Calculated properties

- monoclinic zirconium oxide, As_Zr defect, net spin moment: 1 μB for charge 0, 0 μB for charge -1: r²SCAN (remark: one charge is never the lowest (negative U)) ΔQ (0/-1) 2.05 amu^½ Å, ΔR_max between charge states 0 and -1 0.24 angstrom
- tetragonal ditantalum silicide (Ta₂Si) (space group I4/mcm, #140), freestanding [001]-oriented nanowire, 0.64 nm in diameter,, longitudinal transport at 300 K, one 10-atom Ta₆Si₄ unit per period: r²SCAN (remark: not checked against measurements; magnetic here, unlike the bulk, perhaps spuriously; functionals differ widely on its moments; gapped, so only thermal carriers conduct and the value is very unsure) G_ball 0.0025 G₀, ballistic conductance per unit cross-sectional area 0.0006 ×10¹⁵ S/m², ratio of ballistic conductance per cross-sectional area to that of the bulk 0.0012, ratio of electrical conductivity to that of the bulk for a common constant relaxation time 0.0004
- SrF₂(111) surface, reaction Sr* + 2 F* + TMEDA(g) → Sr vacancy + SrF2(TMEDA)(g) (TMEDA = tetramethylethylenediamine) at a top Sr atom (originally bonded to 7 F), 1.29 nm² surface cell: r2SCAN+rVV10 (remark: not checked against measurements) overall reaction energy per removed atom 5.26 eV
- reduced-density amorphous InGaZnO₄ (ρ = 5.53 g cm⁻³), O atom (neighbours Ga at 2.12 Å (which has 5 O), In at 2.12 Å (6 O), In at 2.17 Å (5 O), In at 2.18 Å (4 O); 3.75 Å from the defect) at an O vacancy with one H 2.6 Å away (charge 0; as H on metal; the missing O was bonded to 4 In; the metals nearest to the vacant site are In at 2.1 Å, In at 2.2 Å, In at 2.6 Å, In at 2.7 Å and Ga at 3.6 Å): HSE06 on r2SCAN geometries (remark: not checked against measurements; a learned potential made the glass; this form is never the stable one in HSE06) oxygen-17 isotropic hyperfine coupling (HFC) -35.7 MHz, smallest-magnitude ¹⁷O A-tensor principal component -25.7 MHz, ¹⁷O hyperfine coupling Ayy (intermediate-magnitude principal value) -25.8 MHz, principal ¹⁷O HFCC (largest in magnitude) -55.7 MHz